DFT results

compound & symmetry & case & lab value & method & result \\
\hline
CsCl-type USb & - & - & USb (rock-salt, Fm-3m): ordered moment 2.82 μB (for U, neutron scattering) & DFT-PBEsol & density of states within about 0.2 eV of the Fermi level 2.423 states/eV per atom; mean Fermi velocity 1.200 10⁵ m/s; spin polarisation near the Fermi level 82.48 %; largest spin moment on one atom 2.347 μB \\
orthorhombic TlBr & - & - & TlBr (Pm-3m): density 7.56 g/cm³ (300 K) & r2SCAN+rVV10 & lattice constant a 4.313 Å; lattice constant b 12.24 Å; lattice constant c 4.979 Å; density 7.182 g/cm³; mean distance to the nearest neighbour 3.120 Å; mean spacing of the layers 6.121 Å \\
LaPt2Ag3 & P6/mmm & neutral Ag-on-Pt antisite, 36-atom cell & - & DFT-r2SCAN & mean outward shift of the defect site's first shell of neighbours 0.021 Å; largest shift of a host atom 0.160 Å \\
VSnInBr₆ & P312 & mercury dopant on an indium site, 1/6 substitution & - & DFT-r2SCAN & net spin moment of the cell 11.01 μB; largest spin moment on one atom 2.262 μB \\